Simulation summary

| Crystal | Space group | System | Theory | Remark | Defect formation energy [eV] |
|---|---|---|---|---|---|
| La2AsSe | P4/mmm, #123 | neutral Se self-interstitial (Se(i)), 32-atom cell, from the pure elements | DFT (PBEsol) | - | 1.09 |
| TaWS3Se | - | neutral vacancy on the W sublattice (V(W)) in a sheet, 36-atom cell, from the pure elements | DFT (PBEsol) | - | 5.39 |
| KAgSe | P4/nmm | neutral K vacancy, 24-atom cell, from the pure elements | DFT (PBEsol) | - | 2.08 |
| Cu8In3Sn | Cm, #8 | neutral N in an interstitial position (N(i)), 36-atom cell, from the pure elements | DFT (r2SCAN) | - | 2.36 |
| Ta2NbMoCo8 | P3m1, #156 | neutral vacancy on the Ta sublattice (V(Ta)) (next to 12 Co, 1 Mo and 3 Nb), 36-atom cell, from the pure elements | DFT (PBEsol) | - | 3.06 |
| Ga7PSb6 | P1 | neutral Ga vacancy (site 1 of 7), 28-atom cell, from the pure elements | mBEEF | doubtful: it includes the strain energy of another functional's geometry | 2.82 |
| Sn8Ge7Si | P3m1 | neutral Sn interstitial, 48-atom cell, from the pure elements | DFT (PBEsol) | - | 1.11 |
| SrAg2S2 | I41/amd, #141 | neutral vacancy on the Sr sublattice (V(Sr)), 30-atom cell, from the pure elements | PBEsol+D3 | doubtful: it includes the strain energy of another functional's geometry | 7.68 |